DFT results

compound & symmetry & system & theory & total magnetic moment change ΔM upon vacancy formation [μ_B] \\
\hline
Li$_{7}$O$_{2}$Cl$_{3}$ & I4/mmm & neutral vacant lithium site & r²SCAN & 1 \\
GeS$_{2}$ & I-42d & neutral vacant sulfur site & r²SCAN & 0.00 \\